Crystal & Symmetry & System & Theory & Remark & Formation enthalpy [eV] \\
\hline
tetragonal BiLa$_{14}$Mg & No. 123 & $\mathrm{Va_{La}}$ (q = 0) center (site 1 of 5), 32-atom supercell, referenced to the pure elements & DFT (LDA) & doubtful: it includes the strain energy of another functional's geometry & 1.60 \\
trigonal B$_{2}$GaP$_{3}$ & No. 156 & $\mathrm{Va_{B}}$ (q = 0) center (site 2 of 4), 48-atom supercell, referenced to the pure elements & DFT (LDA) & doubtful: it includes the strain energy of another functional's geometry & 3.21 \\
hexagonal GeNi$_{2}$Sr & No. 194 & $\mathrm{Sr_{i}}$ (q = 0) center, 32-atom supercell, referenced to the pure elements & MACE-MPA-0 (machine-learned potential) & - & 2.79 \\
ScFe4Si2 & P42/mnm & neutral Fe vacancy, 28-atom cell, from the pure elements & DFT-PBEsol & - & 2.12 \\